First-principles data

| crystal | symmetry | case | theory | remark | result |
|---|---|---|---|---|---|
| Ta5MoN6 | P-31m, No. 162 | - | GGA-PBE | - | enthalpy of formation -0.86 eV per atom |
| MoNi2Si6 | P-3m1, No. 164 | pressure: 5 GPa | RPBE+SOC | - | average DOS within approximately ±0.2 eV of the Fermi level 0.279 states/eV per atom |
| LaAlTa2Se8 | C2 | - | GGA-PBE | - | volume 26.8 A^3/atom |
| vacancy-ordered double perovskite Cs2SnCl6 | - | biaxially strained by -2% in the (110) plane | GGA-PBE | doubtful | direction-averaged hole mass m_h (harmonic mean) 2.100 m₀ |